First-principles data

| compound | space group | case | functional | remark | result |
|---|---|---|---|---|---|
| reaction of SnCl$_{3}$F with HF to form SnCl$_{2}$F$_{2}$ and HCl in the gas phase | - | - | transition-state theory with Eckart tunneling on PW6B95-D3(BJ)//ωB97X-D3(BJ) | the same calculation in ωB97M-V missed its lab check on rates | log₁₀ of the rate coefficient in cm³ molecule⁻¹ s⁻¹ at 100 °C in the high-pressure limit -21.4; log₁₀ of the rate coefficient in cm³ molecule⁻¹ s⁻¹ at 200 °C in the high-pressure limit -19.6; log₁₀ of the rate coefficient in cm³ molecule⁻¹ s⁻¹ at 300 °C in the high-pressure limit -18.5; log₁₀ of the rate coefficient in cm³ molecule⁻¹ s⁻¹ at 400 °C in the high-pressure limit -17.6 |
| rhombohedral dibismuth tritelluride | - | tin incorporated on the tellurium sublattice, 6c site, 3 Bi and 2 Te neighbors at an average distance of 3.36 Å | hybrid DFT (HSE06) | spin-orbit coupling matters here, and is left out; a charge may not be stable; this method missed its lab check | (+4/0) CTL above the VBM 0.30 eV; (+4/0) CTL below the CBM 0.57 eV; (0/-1) CTL above the VBM 0.49 eV; (0/-1) CTL below the CBM 0.37 eV; (-1/-2) CTL above the VBM 0.49 eV; (-1/-2) CTL below the CBM 0.37 eV |
| amorphous Al$_{2}$O$_{3}$ film on amorphous InGaZnO$_{4}$ | - | O atom (bonded to 2 Al at 1.70 to 1.77 Å with an angle of 133°; 2.2 Å from the defect's centre; 2.2 Å into the amorphous Al2O3 from the interface) at an O vacancy (charge 0; 0.4 Å into the amorphous Al2O3 from the interface) in a stack | r²SCAN ΔSCF on HSE06 geometries | atoms' shifts narrowly missed their lab check; one small model of the interface; includes a wider rearrangement of the stack; not converged with the cell's size | ΔBE(O 1s) vs. the interior mean of defect-free amorphous Al$_{2}$O$_{3}$ -0.99 eV |
| alpha-quartz germanium(IV) oxide | - | oxygen vacancy defect, total magnetic moment 1 μB for q = +1 and 0 μB for q = 0, metastable configuration at q = 0 | hybrid DFT (HSE06) | one charge is never the lowest (negative U); from an extrapolated curve; such barriers missed their lab check, and real ones can be far lower | height of the crossing point above the initial-state minimum in the configuration coordinate diagram, hole capture at q = 0 1.35 eV |
| interstitial O near the a-ZrO$_{2}$/a-Al$_{2}$O$_{3}$ interface | - | inside the amorphous Al$_{2}$O$_{3}$ film, 0.9 Å off interface 1, +2 state bonded to 2 aluminum and 1 zirconium, -2 state bonded to 3 aluminum | TASK | one site in one model; the defect moves or rebonds away from this site; not converged with the cell's size; its depth differs with its charge; the same calculation in HSE06 missed its lab check | spacing of the (q/q−1) and (q+1/q) charge transition levels, U_eff = ε(q/q−1) − ε(q+1/q), at q = 0 1.64 eV; spacing of the (q/q−1) and (q+1/q) charge transition levels, U_eff = ε(q/q−1) − ε(q+1/q), at q = -1 -0.71 eV |
| interstitial H in amorphous In-Hf-Zn oxide (In:Hf:Zn = 3:1:2) | - | 145-atom sample no. 2, Fermi level at the conduction band minimum, against ½H2 | DD-PBE0 | a learned potential made the glass; the activation energy is too high, to judge by measurements on In-Ga-Zn oxides | E$_{form}$,min + E$_{mig}$ (long-range), charge +1 0.73 eV |
| bare (110) surface of InAs | - | band of the Mo-Cl stretch of Cl bonded to Mo (one mode per cell) at the reacting site after the step MoO2Cl2 → MoO2Cl* + Cl*, computational cell 1.6 nm² in area | DFT-PBEsol | the product may have lower forms | average interatomic distance in the bonds that stretch 2.232 Å |
| interstitial H near the Si$_{3}$N$_{4}$/Si(001) interface | - | within amorphous Si$_{3}$N$_{4}$, 1.5 Å off interface 2, attached to 1 N in charge state q = +1, to 1 Si in charge state q = -1 | hybrid DFT (HSE06) | one site in one model; one charge is only metastable; its depth differs with its charge; this method missed its lab check | +1/-1 trap level above the silicon valence band edge 1.34 eV; thermodynamic transition level (+1/-1), energy below the conduction band minimum of Si -0.21 eV; trap energy E$_{T}$ − E$_{V}$ for the +1/-1 transition, with respect to the a-Si$_{3}$N$_{4}$ valence band 2.80 eV; conduction band minimum of amorphous Si$_{3}$N$_{4}$ minus the (+1/-1) charge transition level 1.64 eV |
| a parallel bilayer of GaSe-type AlSe on PtSe2 sliding from AbC AbbA to AbC BccB stacking | - | sites lettered from the bottom, anions in capitals, strained to a common lattice | DFT (LDA) | not checked against measurements | in-plane lattice constant 3.687 Å; electrostatic potential step change (top − bottom, in vacuum) -150.5 mV; out-of-plane 2D switchable polarisation (magnitude of ΔP$_{z}$/2) 0.666 pC/m; ΔE$_{slide}$ out of AbC AbbA stacking 18.70 meV per unit cell; ΔE$_{slide}$/A out of AbC AbbA stacking 1.589 meV/Å^2; sliding energy barrier per cell from AbC BccB stacking 14.90 meV per unit cell |
| one Nb atom on a free-standing 1H-MoSe$_{2}$ sheet missing one complete MoSe_6 trigonal prism | - | as adsorbed, periodic sheet model with 74 atoms | HSE06+rVV10 on r²SCAN+rVV10 geometries | - | HOMO energy relative to the vacuum level on the atom's side -5.63 eV; E$_{LUMO}$ − E$_{vac}$ (atom side) -5.19 eV |
| equiatomic cobalt-iron | Pm$\bar{3}$m, no. 221 | [100] tensile deformation with full transverse and shear relaxation | DFT-PBEsol | - | true tensile stress σ at ε = 1% 1.57 GPa; true tensile stress σ at ε = 2.5% 3.65 GPa; true tensile stress σ at ε = 5% 6.65 GPa; true tensile stress σ at ε = 7.5% 8.79 GPa; true tensile stress σ at ε = 10% 10.1 GPa; true tensile stress σ at ε = 11.2% 10.3 GPa |
| the gas-phase ligand exchange Zr(N(CH3)2)4 + AlCl3 → Zr(N(CH3)2)3Cl + Al(N(CH3)2)Cl2 | - | - | ωB97M-V//ωB97X-D3(BJ) | not checked against measurements | enthalpy change from reactants to products at 298 K -69.5 kJ/mol; reaction Gibbs energy Δ$_{r}$G at 100 °C and 1 bar -68.8 kJ/mol; reaction Gibbs energy Δ$_{r}$G at 200 °C and 1 bar -69.2 kJ/mol; reaction Gibbs energy Δ$_{r}$G at 300 °C and 1 bar -69.6 kJ/mol; reaction Gibbs energy Δ$_{r}$G at 400 °C and 1 bar -70.1 kJ/mol |
| (001)-oriented polar orthorhombic Hf$_{0.5}$Zr$_{0.5}$O$_{2}$ (space group Pca2_1) between short-circuited (110)-oriented molybdenum electrodes | - | 8 cation planes thick, ordered alloy, bcc Mo strained to fit the film, single domain, polarization counted from cubic fluorite, with Sn in place of all the outermost cations at its top interface, polarized toward the top interface, at the interface that the polarization points away from | r²SCAN+rVV10 | not checked against measurements; an interface reacted | interfacial O–Mo contact density (O in the film, Mo in the electrode) 18.9 per nm²; minimum d(O–Mo) across the interface (film O, electrode Mo) 2.07 Å; average length of interfacial contacts between O atoms of the film and Mo atoms of the electrode 2.19 Å; interfacial Zr–Mo contact density (Zr in the film, Mo in the electrode) 13.9 per nm²; minimum d(Zr–Mo) across the interface (film Zr, electrode Mo) 2.94 Å; average length of interfacial contacts between Zr atoms of the film and Mo atoms of the electrode 3.41 Å |
| amorphous Ga$_{2}$O$_{3}$ (a-Ga$_{2}$O$_{3}$) | - | Ga atom (bonded to 4 O; 2.42 Å from the defect) at interstitial H (charge -1; as a hydroxyl; nearest metals Ga at 2.4 Å, Ga at 2.4 Å, Ga at 2.5 Å, Ga at 3.0 Å and Ga at 3.2 Å) | DFT (r2SCAN) | such values missed their lab check; a learned potential made the glass; metals trap two of the electrons | ⁷¹Ga quadrupole coupling constant (C_Q) 19.1 MHz; quadrupolar asymmetry parameter η$_{Q}$ 0.65 |
| α-cristobalite SiO$_{2}$(101) with a single-silanol surface concentration of 4.9 × 10¹⁴ cm⁻² | - | reaction O-AlMeCl* + NH2 → O-AlCl(CH2)* + NH3 (hydrogen abstraction by a radical; following O-H* + AlMe2Cl → O-AlMeCl* + CH4; the grafted Al is bonded to one O and one OH of the surface), simulation box cross-sectional area: 1.63 nm2 | transition-state theory on RPBE//r²SCAN+rVV10 | not checked against measurements; a lower path may exist; depends by tenths of an eV on whether the radical is hydrogen-bonded; depends on whether the radical takes a hydrogen bond | base-10 logarithm of the forward reaction rate (s⁻¹ per vacant site) for the gaseous reactant at 1 Torr and 100 °C 0.8; base-10 logarithm of the forward reaction rate (s⁻¹ per vacant site) for the gaseous reactant at 1 Torr and 200 °C 1.3; base-10 logarithm of the forward reaction rate (s⁻¹ per vacant site) for the gaseous reactant at 1 Torr and 300 °C 1.7; base-10 logarithm of the forward reaction rate (s⁻¹ per vacant site) for the gaseous reactant at 1 Torr and 400 °C 1.9 |
| the reaction CH3OH* → CH2OH* + H* on Mo(110) precovered with 6.2 I per nm² | - | 1.12 nm² cell | harmonic transition-state theory on RPBE//rev-vdW-DF2 | the reactant is unbound in this method, so this means little | log10 of the forward rate coefficient in s⁻¹ at 200 °C -0.5; log10 of the forward rate coefficient in s⁻¹ at 300 °C 1.7; log10 of the forward rate coefficient in s⁻¹ at 400 °C 3.3 |
| molybdenum monocarbide | P$\bar{6}$m2, no. 187 | zinc incorporated on the molybdenum sublattice | DFT (r2SCAN) | not checked against measurements | dissolution energy of Zn with elemental bulk Zn and Mo as reference states 4.22 eV |
| a 5-atom Nb cluster on bare ZrN(100) | - | lowest form found, unreacted with the surface | RPBE | the same calculation in r2SCAN+rVV10 missed its lab check | energy released per atom when isolated adatoms aggregate into the cluster (positive if exothermic) 1.51 eV; formation energy per metal atom (reference: bulk metal) 1.46 eV; cluster binding energy per atom with respect to atoms in vacuum (> 0 if bound) 4.93 eV; E$_{frag}$ (3 + 2 atoms, fragments adsorbed) 2.16 eV |
| the gas-phase protolysis TiCl2F2 + HF → TiClF3 + HCl | - | - | CCSD(T)//ωB97X-D3(BJ) | the same calculation in ωB97M-V missed its lab check on transition metals' reaction enthalpies | enthalpy change from reactants to products at 298 K -21.0 kJ/mol |
| OH-terminated amorphous Al$_{2}$O$_{3}$ (7.2 OH nm⁻²) | - | band of the O-H stretch of OH bonded to Al (the higher in wavenumber of 2 such; one mode per cell) at the reacting site before the step O-H* + HfCl4 → O-HfCl3* + HCl, computational cell 1.1 nm² in area | DFT-PBEsol | not checked against measurements; one small patch, and a learned potential made the glass; other bonds also changed, which the equation doesn't show | infrared intensity per cell for polarization perpendicular to the surface 6.2 km/mol |
| initially bare CoSi2(111), ending in a Si-Co-Si trilayer, after adsorbing 3.6 S per nm² | - | reaction 1/2 S2(g) → S(surface), 1.10 nm² cell | RPBE//r²SCAN+rVV10 | not checked against measurements; a rebuilt layer, which a real surface needn't reach | mean energy of reaction for building up this coverage from zero -1.54 eV; mean energy of reaction for raising the coverage from 0.9 per nm² to this value -1.56 eV |
| gaseous SnMe2(NH2) | - | name: amidodimethyltin | G0W0@ωB97X-D3(BJ)//ωB97X-D3(BJ) | not checked against measurements | negative of the energy of occupied level 13 relative to vacuum, counted from the highest, degenerate levels grouped 22.1 eV; negative of the energy of occupied level 14 relative to vacuum, counted from the highest, degenerate levels grouped 25.7 eV |
| the aqueous oxidation of the Si-Ge bond of SiH(GeH3)2-GeH3 (a cluster model of SiGe) by H2SO5 | - | 3 further explicit waters, etchant at 1 mol/L, its parts already together, one-step oxidation | LC-ωPBE-D3(BJ)/SMD//B3LYP-D4 | this method missed its lab check; ωB97M-V's barriers for Ge and SiGe are far above those from measured etch rates | Gibbs free energy barrier at 25 °C (largest rise from the reactants or any preceding minimum) 159.2 kJ/mol; log10 k (Eyring, per bond, k in s⁻¹, 25 °C, 1 M preassociated etchant) -15.1 |
| the transition state of the gas-phase ligand exchange RhF6 + Zn(C2H5)2 → Rh(C2H5)F5 + Zn(C2H5)F | - | quartet path, step 2 of 2 | ωB97X-D3(BJ) | - | r(Zn–F) for the bond made in the reaction 1.78 Å; Zn-F MBO (bond formed on reaction) 0.81 |